{"formula": "Sc2ZnIn", "sg": "Fm-3m, No. 225", "case": "on the lattice of Sc2ZnAl", "xc": "PBEsol", "electrical resistivity at 300 K [micro-ohm cm]": 27.9}